DFT results

At the HSE06 level, monoclinic HgIrBr₆ (No. 12) shows a computed Eg (direct) of 0.87 eV.

At the HSE06 level, monoclinic CsYSiS₄ (No. 4) shows a computed Eg (direct) of 3.94 eV and a computed fundamental gap including spin–orbit effects of 3.90 eV. When CsYSiS4 (orthorhombic) is measured, the band gap is 3.8 eV.

According to HSE06, Fr2Rb2CdSb2 (R-3m) has a computed Eg (direct) of 1.22 eV, a computed fundamental gap including spin–orbit effects of 1.00 eV and a computed SOC-corrected minimum direct gap of 1.00 eV.

According to HSE06, rhombohedral Lu₂CI₂ (No. 166) has a computed Eg (direct) of 1.75 eV, a computed fundamental gap including spin–orbit effects of 0.76 eV and a computed SOC-corrected minimum direct gap of 1.69 eV.

According to HSE06, rhombohedral InCmSe₂ (No. 166) has a computed Eg (direct) of 1.24 eV and a computed fundamental gap including spin–orbit effects of 1.19 eV.

At the HSE06 level, rhombohedral NaAgMn₂Br₆ (No. 146) shows a computed Eg (direct) of 4.08 eV.

At the HSE06 level, trigonal CaPtV₂O₈ (No. 164) shows a computed Eg (direct) of 3.54 eV, a computed fundamental gap including spin–orbit effects of 3.37 eV and a computed SOC-corrected minimum direct gap of 3.49 eV.

At the HSE06 level, orthorhombic Ag₈GeS₆ (No. 33) shows a computed Eg (direct) of 1.54 eV and a computed fundamental gap including spin–orbit effects of 1.52 eV. In the lab, it shows a band gap of 1.39 eV (single crystal, photocurrent quantum yield spectra) and a band gap of 1.4 eV (single crystal).